SevenNet-0 (machine-learned potential) predicts that CoCu2Ti4 [R-3m] (remark: without LO-TO splitting) has a highest-frequency Γ mode without LO–TO splitting of 246 1/cm.
DFT-PBEsol gives cubic MgTaCo2 [Fm-3m] (remark: without LO-TO splitting) a highest-frequency Γ mode without LO–TO splitting of 349 1/cm.
PET-MAD-S 1.6+D3(BJ) (machine-learned potential) gives triclinic GaVO4 [P1] (remark: without LO-TO splitting) a highest-frequency Γ mode without LO–TO splitting of 1088 1/cm.
DFT (LDA) predicts that trigonal HfRuI6 [P-31m] (remark: without LO-TO splitting) has a highest-frequency Γ mode without LO–TO splitting of 216 1/cm.
DFT-HSE06 predicts that Ag2Tl [Cmcm] (remark: without LO-TO splitting) has a highest-frequency Γ mode without LO–TO splitting of 130 1/cm.
DFT (LDA) predicts that tetragonal FeIr4Zn2Sn [P4/mmm] (remark: without LO-TO splitting) has a highest-frequency Γ mode without LO–TO splitting of 256 1/cm.
EAM (force field) predicts that orthorhombic NiAg [Pmma] (remark: without LO-TO splitting) has a highest-frequency Γ mode without LO–TO splitting of 218 1/cm.
MACE-MPA-0 (machine-learned potential) predicts that trigonal Pt2NiCoAl6 [P3m1] (remark: without LO-TO splitting) has a highest-frequency Γ mode without LO–TO splitting of 369 1/cm.
r²SCAN+D3(BJ) gives orthorhombic C3H5Br5NNb [Pna2_1] (fixed C3H5Cl5NNb cell) (remark: without LO-TO splitting) a highest-frequency Γ mode without LO–TO splitting of 3159 1/cm.
PET-MAD-S 1.6 (machine-learned potential) predicts that rhombohedral ScInN2 [R-3m] (fixed YScN2 cell) (remark: without LO-TO splitting) has a highest-frequency Γ mode without LO–TO splitting of 539 1/cm.
PET-OMat-S (machine-learned potential) predicts that monoclinic HfV2Te4 [C2/m] (remark: not the ground state; without LO-TO splitting) has a highest-frequency Γ mode without LO–TO splitting of 197 1/cm.
BEEF-vdW gives hexagonal LuCuO2 [P6_3/mmc] (remark: without LO-TO splitting) a highest-frequency Γ mode without LO–TO splitting of 699 1/cm.
DFT-HSE06 predicts that cubic Cr6SnP [Pm-3] (remark: without LO-TO splitting) has a highest-frequency Γ mode without LO–TO splitting of 374 1/cm.
PET-OMat-S (machine-learned potential) predicts that hexagonal LaLuNi4Ga2 [P-6m2] (remark: without LO-TO splitting) has a highest-frequency Γ mode without LO–TO splitting of 241 1/cm.
PET-OMat-S (machine-learned potential) predicts that Be2Zn5Se2Te5 [R3m] (remark: without LO-TO splitting) has a highest-frequency Γ mode without LO–TO splitting of 505 1/cm.
rVV10 predicts that triclinic C14H16N2O6 [P-1] (under 2 GPa pressure) (remark: without LO-TO splitting) has a highest-frequency Γ mode without LO–TO splitting of 3521 1/cm.
DFT-PBEsol gives trigonal InAl2 [P-3m1] (biaxially strained by -1% in the (0001) plane) (remark: without LO-TO splitting) a highest-frequency Γ mode without LO–TO splitting of 256 1/cm.
rigid-ion Morse (force field) gives rhombohedral MnAl2GeO6 [R3] (remark: without LO-TO splitting) a highest-frequency Γ mode without LO–TO splitting of 874 1/cm.
PET-OMat-S+D3(BJ) (machine-learned potential) gives C2H6N10S2 [P-1] (at 6 GPa) (remark: without LO-TO splitting) a highest-frequency Γ mode without LO–TO splitting of 3034 1/cm.
PET-OMat-S (machine-learned potential) gives monoclinic Mo2P3 [C2/m] (remark: without LO-TO splitting) a highest-frequency Γ mode without LO–TO splitting of 455 1/cm.
HSE12s gives TaZnAl2 [I4/mmm] (remark: without LO-TO splitting) a highest-frequency Γ mode without LO–TO splitting of 347 1/cm.
PET-OMat-S (machine-learned potential) predicts that monoclinic Ni2AuAgIn4 [P2/m] (remark: without LO-TO splitting) has a highest-frequency Γ mode without LO–TO splitting of 212 1/cm.
PET-OMat-S (machine-learned potential) predicts that CoPt6Ni5 [Cmmm] (remark: without LO-TO splitting) has a highest-frequency Γ mode without LO–TO splitting of 235 1/cm.
PET-OMat-S (machine-learned potential) gives tetragonal Nb3Ru4Pt [I4/mmm] (remark: without LO-TO splitting) a highest-frequency Γ mode without LO–TO splitting of 238 1/cm.